C10H8Br2Fe (P2_1, no. 4) was studied in DFT-LDA, where its theoretical E_gap equals 2.64 eV.
Within PBEsol+SOC, CmPt2 (Fd-3m, no. 227) is found to have a DOS within ~0.2 eV of E_F of 0.479 states/eV per atom, a largest single-site spin moment (m_max) of 6.399 μB and a max. abs. orbital moment on a single atom of 0.131 μB.
Pb2CaB6O12 (R-3, no. 148) was studied in mBJ, where its theoretical E_gap equals 5.94 eV.
Within mBEEF, NaCuPS4 (I-4, no. 82) is found to have a largest single-site spin moment (m_max) of 0.397 μB.
Within HSE06+D3(BJ), Sr2Al2Te5 (P-3m1, no. 164) is found to have a theoretical direct band gap of 0.875 eV.
Within HSE, Nb7Ni (R-3m) (+0.5% uniaxial strain along [11-20]) is found to have a theoretical E_gap of 0.00 eV.
Cu3Ag2Sn (Amm2, no. 38) (+2.4% uniaxial strain along [100]) was studied in r²SCAN, where its a equals 4.065 Å, its unit-cell parameter b equals 4.004 Å, its unit cell dimension c equals 11.29 Å, its density equals 9.488 g cm⁻³, its average nearest-neighbor distance ⟨d_NN⟩ equals 2.643 Å and its shortest Cu–neighbor distance in the first coordination shell equals 2.595 Å.
Within PET-OMat-S (machine-learned potential), Mn4NbGa3 (I4/mmm, no. 139) is found to have a lowest optical-branch frequency at the BZ center (negative for an imaginary mode) of 113.1 1/cm.
Within r²SCAN, CrTi2HfN4 (R3m, no. 160) (at 4 GPa) is found to have a cell volume per atom of 9.8 Å³ per atom.
Zr4HfAlN6 (C2/m, no. 12) (+1% biaxial strain in the (001) plane) was studied in r²SCAN, where its cell volume per atom equals 13.0 Å³ per atom.
Within GGA-PBEsol, CuAs2O6 (P-1) is found to have an E_form of -1.01 eV per atom.
Within LAK, Sn7Ge7Si2 (P3m1) is found to have a theoretical E_gap of 0.00 eV.
Within HSE, lead monosulfide (PbS) (Amm2, no. 38) (+1% biaxial strain in the (001) plane) is found to have an a of 4.158 Å, a unit-cell parameter b of 11.29 Å, a unit cell dimension c of 8.527 Å, a density of 5.957 g cm⁻³, an average nearest-neighbor distance ⟨d_NN⟩ of 2.742 Å and a shortest Pb–neighbor distance in the first coordination shell of 2.734 Å. In the lab, unstrained PbS (phase not stated) shows a density of 7500 kg/m³ (cubic).
Within GAM, InGa4PAs4 (R3m, no. 160) is found to have a cell volume per atom of 25.1 Å³ per atom.
SrPdNiGa5 (Imm2) was studied in PET-OMat-S (machine-learned potential), where its lowest optical-branch frequency at the BZ center (negative for an imaginary mode) equals 54.51 1/cm.
Within r²SCAN, ZnCd3S4 (Pm) is found to have a cell volume per atom of 23.9 Å³ per atom.